With r2SCAN, we obtain for Ag at the Σ7 (111) twist grain boundary in fcc Cu (substituting for Cu, 2.58 solute atoms per nm²) (remark: the solute changed the boundary's structure) a shortest Ag-Cu distance of 2.43 Å, a Bader charge of the Ag solute of -0.12 e and an expansion normal to the boundary, relative to the clean one of 0.08 Å.